crystal & symmetry & functional & formation energy from the elements [eV atom⁻¹] \\
\hline
Ta$_{2}$WS$_{5}$Se & #8 & r2SCAN+rVV10 & -1.11 \\